Calculated properties

[r2SCAN] monoclinic Ba1 O5 Ti2 (space group C2, No. 5): electronic permittivity = 4.89, ionic permittivity = 29.1, refractive index = 2.21, birefringence = 0.064, reflectance below the gap = 0.142, electronic polarisability = 13.8 Å³ per formula unit
[r2SCAN] monoclinic Ca1 O12 P4 Sn1 (space group C2/c, No. 15) (remark: has imaginary modes; without LO-TO splitting): highest zone-center phonon = 1291 cm⁻¹
[r2SCAN] orthorhombic O4 S1 Te1 (space group Ima2, No. 46): formation energy = -1.05 eV per atom
[r2SCAN] LaCuO3 (space group Ama2): mean longitudinal polar phonon = 46 meV